Calculated properties

compound	symmetry	case	theory	strain energy per atom [meV atom⁻¹]	mean in-plane stress (negative in compression) [GPa]
GaAl2P2As	I-4m2	+4.5% biaxial strain in the (001) plane	PBEsol+D3(BJ)	29.43	4.828